YbIrF7 in P21, 193Ir Mössbauer spectrum
functional: DFT (r2SCAN)
Ir Mössbauer ΔE_Q: -5.84 mm/s
V_zz(Ir): -37.8 ×10²¹ V/m²
η_Q(Ir): 0.08

Hf2Fe3Pt in P63/mmc
functional: r2SCAN+SOC
orbital moment of Hf for c-axis magnetisation: -0.012 μ_B
Hf orbital moment for magnetization along the a axis: -0.018 μ_B

Sc2Ir6C in Fm-3m, #225, 193Ir Mössbauer spectrum
functional: DFT (r2SCAN)
Ir Mössbauer ΔE_Q: -0.55 mm/s
V_zz(Ir): -3.57 ×10²¹ V/m²
η_Q(Ir): 0.00

AgAlSiS4 in I-4, #82
functional: DFT (r2SCAN)
polaron-renormalised hole mass: 3.1 mₑ

Sc2Co3Si5 in C2/c
functional: DFT (r2SCAN)
η_Q(Sc): 0.88
magnitude of the Sc quadrupole coupling constant: 5.43 MHz
position of the highest-frequency peak in the scandium NQR spectrum: 1.07 MHz

C12H16CaK2N12O16 in C2/m, #12, hydrogen vacancy defect, 8j, frac. coords. 0.18 0.31 0.17
functional: r2SCAN+rVV10 with HSE06 band edges
unpaired electron count at charge +1: 0.00
unpaired electron count at charge 0: 1
unpaired electron count at charge -1: 0.00

Nb2FeNi3 in P6_3/mmc, #194
functional: r2SCAN+SOC
magnetocrystalline anisotropy energy per unit volume: -0.40 MJ/m³
MCA energy: -0.048 meV per magnetic atom

sodium hexatitanate in C2/m, #12
functional: DFT (r2SCAN)
O rms displacement from equilibrium along a, ⟨u_a²⟩^(1/2), at 298 K: 0.088 angstrom
r.m.s. amplitude of vibration of oxygen parallel to the b axis at 298 K: 0.098 angstrom
root-mean-square displacement of oxygen along the c axis at 298 K: 0.083 angstrom